DFT results

* tetragonal zirconium dioxide, uniaxial [110] strain of +2%: HSE06@PBE calculated lowest direct bandgap 6.020 eV; vs measured: ZrO2 (tetragonal, P42/nmc): smallest direct gap 5.87 eV (film, nanostructure, 5 nm layers in Al2O3 nanolaminate, Al2O3 absorption subtracted, optical transmission and reflection)
* 3C-silicon carbide, at a pressure of 10 GPa: RPBE calculated lowest direct bandgap 4.603 eV; vs measured: SiC (cubic, F-43m) at ambient pressure: smallest direct gap 6.0 eV (300 K)
* antifluorite Li2Se in Fm-3m, +1.6% uniaxial strain along [001]: HSE06@PBE calculated lowest direct bandgap 4.352 eV
* cadmium telluride, +3.6% biaxial (001) strain at constant perpendicular cell length: HSE06@PBE calculated lowest direct bandgap 1.125 eV; vs measured: unstrained CdTe (sphalerite, F-43m): band gap 1.5 eV (at Γ)